gaseous ZrF4(C2H4), name: (ethylene)tetrafluorozirconium / binary-encounter-Bethe (BEB) theory on G0W0 levels//ωB97X-D3(BJ) (remark: not checked against measurements) / total electron-impact ionization cross section at 100 eV 13.4 Å² / total electron-impact ionization cross section at 200 eV 11.8 Å² / total electron-impact ionization cross section at 500 eV 7.55 Å² / total electron-impact ionization cross section at 1000 eV 4.74 Å²
gas-phase abstraction Ru(CH2CHCH2)2(cod) + H → Ru(cyclo[CH2CH2CHCHCH2CHCHCH])(CH2CHCH2)2 + H2, cod: 1,5-cyclooctadiene / PW6B95-D3(BJ)//ωB97X-D3(BJ) (remark: the same calculation in ωB97M-V missed its lab check on activation energies) / activation enthalpy at 298 K (from separated reactants, doublet path) 4.3 kJ/mol
NO adsorbed on bare Al(111), coverage 0.91 per nm², intact / RPBE (remark: at best metastable, as a reacted form is lower in r2SCAN+rVV10) / shortest bond from adsorbate O to surface Al 1.80 Å
the transition state of the gas-phase protolysis Ir(Me-amd)(CO)2 + HCl → IrCl(CO)2 + HMe-amd, singlet path; HMe-amd: N,N'-dimethylacetamidine, Me-amd: N,N'-dimethylacetamidinate / ωB97X-D3(BJ) / H-N distance (forming bond) 1.12 Å / H-N Mayer bond order (forming bond) 0.63
bare Ru(0001), surface Ru atom (bonded to H and 9 Ru; level with the adsorbate-free surface's top heavy atom; one of 3 alike) beside intact adsorbed Hf(OtBu)4, coverage 0.63 per nm² / r2SCAN+rVV10 / bond length Ru-H 2.06 Å / shortest bond length Ru-Ru 2.56 Å / longest bond length Ru-Ru 2.75 Å
a-InGaZnO (In:Ga:Zn = 2:1:3), O atom (bonded to 4 In; 3.67 Å from the defect) at an O vacancy (charge 0; the missing O was bonded to 1 In and 2 Zn; nearest metals Zn at 1.2 Å, In at 1.8 Å, Zn at 2.5 Å, Zn at 3.3 Å and Zn at 3.3 Å) / LAK on r2SCAN geometries (remark: such values missed their lab check; a learned potential made the glass) / quadrupole coupling C_Q of ¹⁷O -3.22 MHz
cleavage of SiH3CH3* into SiH2CH3* and H* on the (100) face of Co/Si-terminated CoSi predosed with 3.2 Me-amd per square nanometre, 1.56 nm² cell, Me-amd: N,N'-dimethylacetamidinate / rev-vdW-DF2 (remark: this method missed its lab check on clean surfaces' barriers; the layer has a lower arrangement that the search missed) / energy of the transition state relative to the gas-phase reactant 0.13 eV
gaseous GeCl3(NHMe), name: trichloro(methylamino)germane / binary-encounter-Bethe (BEB) theory on G0W0 levels//ωB97X-D3(BJ) (remark: not checked against measurements) / electron-impact ionization rate coefficient (Maxwellian electrons, kT = 2 eV) 3.1e-16 m³/s / electron-impact ionization rate coefficient (Maxwellian electrons, kT = 3 eV) 3.1e-15 m³/s / electron-impact ionization rate coefficient (Maxwellian electrons, kT = 5 eV) 2.3e-14 m³/s / electron-impact ionization rate coefficient (Maxwellian electrons, kT = 10 eV) 1.3e-13 m³/s
a-SiO2 at a surface coverage of 4.1 OH/nm², reaction (O)2Sn(NMe2)2* + H2O → (O)2Sn(NMe2)(OH)* + HNMe2 (co-reactant's ligand exchange; following O-H* + Sn(NMe2)4 → O-Sn(NMe2)3* + HNMe2 and then O-H* + O-Sn(NMe2)3* → (O)2Sn(NMe2)2* + HNMe2; the grafted Sn is bonded to two O of the surface), calculated in a cell of 1.45 square nanometers / r2SCAN+rVV10 (remark: one patch of a glass that a learned potential made; charges from the smooth valence density) / Bader charge of the reacting Sn atom at the transition state 2.31 e / Bader charge of the reacting N atom at the transition state -1.21 e
reaction Ni(CH2CHCH2)2* → Ni(CH2CHCH2)(CH2CCH2)* + H* on Ni-terminated δ-Ni2Si(100) (axes b < a < c) precovered with 6.7 CH3 per nm², 1.05 nm² of surface per periodic cell / rev-vdW-DF2 (remark: this method missed its lab check on clean surfaces' barriers; the layer rearranges into a higher form than its reference, and a lower one may exist) / activation barrier from the adsorbed reactant 1.16 eV / energy of the transition state relative to the gas-phase reactant 0.68 eV
a-InGaZnO (In:Ga:Zn = 5:1:6), Zn atom (bonded to 5 O; 3.20 Å from the defect) at an O vacancy with one H 2.4 Å away (charge -1; as H on metal; the missing O was bonded to 1 In and 2 Zn; the metals nearest to the vacant site are Zn at 1.5 Å, Zn at 1.6 Å, In at 2.4 Å, Zn at 2.8 Å and Zn at 2.9 Å) / DFT (r2SCAN) (remark: not checked against measurements; a learned potential made the glass; it may ionize in a larger cell; metals trap two of the electrons, and in HSE06 such forms are almost never as stable as charge +1; without the cell's charged background, about 0.2 eV higher per unit of positive charge; with the core hole its sign may differ) / initial-state Zn 1s binding-energy shift (relative to its element's mean in the defect-free film) -0.10 eV / initial-state Zn 1s binding-energy shift (relative to the same atom without the defect) -0.08 eV
bare amorphous Al2O3, surface Al atom (bonded to 3 O, and to 2 O of the adsorbate; 0.5 Å below the adsorbate-free surface's top heavy atom) beside reacted acetylacetone (enol) (split into C5H7O2 (on Al) and H (on O)), coverage 0.90 per nm² / HSE06 ΔSCF on r2SCAN+rVV10 geometries (remark: one small patch, and a learned potential made the glass; other products may be lower) / core-level Al 2p3/2 binding-energy shift (relative to the substrate's own line) -0.02 eV